First-principles data

crystal & symmetry & functional & volume dependence of the magnetic moment, ∂ln m/∂ln V & bulk modulus B [GPa] \\
\hline
orthorhombic Ni$_2$AlO$_4$ & Imma, no. 74 & r2SCAN+U & 0.88 & 165 \\
orthorhombic Y$_4$CoGa$_3$ & Pmm2, no. 25 & r2SCAN & 0.87 & 67.8 \\
cubic ThRu$_2$ & Fd$\bar{3}$m, no. 227 & r2SCAN & 9.19 & 177 \\
BaInO3 & Pm-3m & r2SCAN & 0.23 & 117 \\
Ti4Pd4Au & I4/mmm & r2SCAN & 3.03 & 164 \\
rhombohedral Nb$_2$MoTe$_4$Se$_2$ & R3m, no. 160 & r2SCAN+rVV10 & 0.90 & 32.8 \\
monoclinic CuMg(SeO$_4$)$_2$ & P2$_1$/c, no. 14 & r2SCAN & -0.01 & 51.8 \\
tetragonal Sr$_5$Pd$_2$Sn & I4/mcm, no. 140 & r2SCAN & -1.93 & 31.3 \\
cubic Ni$_2$InO$_4$ & Fd$\bar{3}$m, no. 227 & r2SCAN+U & 0.60 & 180 \\
tetragonal Zr$_2$TiPt & P4/mmm, no. 123 & r2SCAN & 1.57 & 130 \\
tetragonal Mg$_4$MnRh$_5$ & P4/mmm, no. 123 & r2SCAN & 0.55 & 135 \\
monoclinic Sr$_2$ZnTaO$_6$ & C2/m, no. 12 & r2SCAN & 0.40 & 137 \\
tetragonal FeIr$_4$Zn$_2$Sn & P4/mmm, no. 123 & r2SCAN & 0.36 & 235 \\
orthorhombic Sc$_2$C & Cmcm, no. 63 & r2SCAN & 0.30 & 71.5 \\
orthorhombic La$_3$Si & Pnma, no. 62 & r2SCAN & 3.32 & 32.4 \\
triclinic Sc$_3$TaMn$_8$ & P1, no. 1 & r2SCAN & 1.33 & 72.9 \\
trigonal Ta$_2$WTe$_4$Se$_2$ & P3m1, no. 156 & r2SCAN+rVV10 & 0.90 & 30.1 \\
EuBN2 & R-3c & r2SCAN & 0.21 & 119 \\
GdCoSi2 & Cmcm & r2SCAN & 0.26 & 128 \\
monoclinic La$_3$Fe$_2$ & C2/m, no. 12 & r2SCAN & 0.69 & 29.8 \\
tetragonal La$_4$Sn$_2$O & I4/mmm, no. 139 & r2SCAN & 0.96 & 61.4 \\
Zr4Co7Ge6 & Im-3m & r2SCAN & 3.67 & 164 \\
tetragonal Co$_2$FeGa & P4/mmm, no. 123 & r2SCAN & 0.63 & 196 \\
hexagonal Sc$_3$Zr$_3$FeTe$_2$ & P$\bar{6}$2m, no. 189 & r2SCAN & 2.87 & 80.8 \\
orthorhombic Ti$_6$Zn$_5$In & Immm, no. 71 & r2SCAN & 0.51 & 112 \\
monoclinic V$_3$Mo$_6$Cr$_2$ & C2/m, no. 12 & r2SCAN & 4.23 & 201 \\
Fe3GaAl & R-3m & r2SCAN & 0.86 & 116 \\
Nb2Cr3Mn & R-3m & r2SCAN & 5.84 & 151 \\
tetragonal CaFeRhP$_2$ & I$\bar{4}$m2, no. 119 & r2SCAN & 1.09 & 88.4 \\
orthorhombic Sr$_2$Ti$_2$O$_5$ & Pbam, no. 55 & r2SCAN+U & 0.17 & 116 \\
tetragonal Ca$_2$ScMn$_6$Si$_6$ & I4/mmm, no. 139 & r2SCAN & 0.88 & 79.8 \\
BaEuFe2O5 & P4/mmm & r2SCAN+U & 0.13 & 136 \\